Simulation summary

β-Si<sub>3</sub>N<sub>4</sub>(0001) with surface densities of 6.0 nm⁻² for NH<sub>2</sub> and 6.0 nm⁻² for NH, band of the N-H stretch of weakly hydrogen-bonded NH2 bonded to Hf and Si (mixed with the antisymmetric N-H stretch of hydrogen-bonded NH2 bonded to Hf and Si; the higher in wavenumber of 2 such; one mode per cell) at the reacting site after the step N-H* + HfI4 → N-HfI3* + HI, supercell cross-section 1.5 nm² | r2SCAN+rVV10 (remark: the product may have lower forms) | mean bond distance of the stretching bonds 1.016 Å | bond-parallel Cartesian force constant k<sub>∥</sub> between the two bonded atoms 39.7 eV/Å² | weight of the assigned motion in the band 54 % | H···N hydrogen-bond length 2.23 Å